With DFT-LDA, we obtain for a neutral P vacancy (site 3 of 7) in ordered In0.875Al0.125P0.875As0.125 (Pm, no. 6) (32 atoms per supercell) (remark: doubtful) a total magnetic moment per cell of 0.001 μ_B and a maximum atom-resolved spin moment of 0.000 μ_B. Calculations on neutral antisite Sc on the Co sublattice in ScCoIn5 (P4/mmm, no. 123) (28-site supercell, all Δμ = 0 relative to the elemental phases) with DFT-LDA (remark: doubtful: it includes the strain energy of another functional's geometry) yield an energy of formation of 0.55 eV. With HSE, we obtain for neutral antisite Zn on the Cd sublattice (site 1 of 2) in MgCd2Zn3O6 (Pm, no. 6) (24-site supercell, all Δμ = 0 relative to the elemental phases) (remark: doubtful: it includes the strain energy of another functional's geometry) an energy of formation of -1.22 eV. Calculations on CaSiN2(110) surface (I-42d, no. 122) (3.7 Å thick) with MS1 (remark: doubtful: it includes the strain energy of another functional's geometry) yield a specific surface energy of 1.49 J m-2.